Calculated properties

Within r2SCAN meta-GGA, a Ga atom (bonded to 5 O; to 6 O without the defect; 3.31 Å from the defect) at an O vacancy with one H 2.1 Å away (charge -1; as H on metal; the missing O was bonded to 3 Ga; the metals nearest to the vacant site are Ga at 1.5 Å, Ga at 1.6 Å, Ga at 2.1 Å, Ga at 3.2 Å and Zn at 3.3 Å) in amorphous GaZnO_x (Ga/Zn = 5/1) (remark: not checked against measurements; a learned potential made the glass; metals trap two of the electrons; without the cell's charged background, about 0.2 eV higher per unit of positive charge; with the core hole its sign may differ) is found to have a ΔEB(Ga 1s, initial state) with respect to the pristine-film Ga average of -0.50 eV and a defect-induced initial-state shift in the Ga 1s binding energy of the same atom of -0.16 eV.
A Ga atom (bonded to 4 O; 2.65 Å from the defect) at interstitial H (charge -1; as a hydroxyl; nearest metals Ga at 2.3 Å, Ga at 2.5 Å, Ga at 2.6 Å, Ga at 2.7 Å and Ga at 2.9 Å) in amorphous In-Ga oxide (In:Ga = 1:5) was studied in r2SCAN meta-GGA (remark: not checked against measurements; a learned potential made the glass; metals trap two of the electrons, and in HSE06 such forms are almost never as stable as charge +1; includes a lasting rearrangement of the glass; without the cell's charged background, about 0.2 eV higher per unit of positive charge; with the core hole its sign may differ), where its ΔEB(Ga 1s, initial state) with respect to the pristine-film Ga average equals -0.27 eV and its defect-induced initial-state shift in the Ga 1s binding energy of the same atom equals -0.23 eV.
Within r2SCAN meta-GGA, a Ga atom (bonded to 5 O; 3.51 Å from the defect) at an O vacancy (charge +2; the missing O was bonded to 3 Ga and 1 Zn; nearest metals Ga at 2.4 Å, Ga at 2.4 Å, Ga at 2.5 Å, Zn at 2.7 Å and Zn at 3.0 Å) in amorphous GaZnO_x (Ga/Zn = 2/1) (remark: not checked against measurements; a learned potential made the glass; includes a lasting rearrangement of the glass; without the cell's charged background, about 0.2 eV higher per unit of positive charge; with the core hole its sign may differ) is found to have a ΔEB(Ga 1s, initial state) with respect to the pristine-film Ga average of 0.20 eV and a defect-induced initial-state shift in the Ga 1s binding energy of the same atom of 0.18 eV.
A Ga atom (bonded to 5 O; 2.40 Å from the defect) at interstitial H (charge -1; as a hydroxyl; nearest metals Ga at 2.4 Å, In at 2.5 Å, In at 2.7 Å, In at 2.9 Å and In at 3.0 Å) in amorphous InGaO_x (In/Ga = 2/1) was studied in r2SCAN meta-GGA (remark: not checked against measurements; a learned potential made the glass; the structure isn't a minimum in HSE06; it may ionize in a larger cell; metals trap two of the electrons, and in HSE06 such forms are almost never as stable as charge +1; without the cell's charged background, about 0.2 eV higher per unit of positive charge; with the core hole its sign may differ), where its ΔEB(Ga 1s, initial state) with respect to the pristine-film Ga average equals 0.12 eV and its defect-induced initial-state shift in the Ga 1s binding energy of the same atom equals 0.24 eV.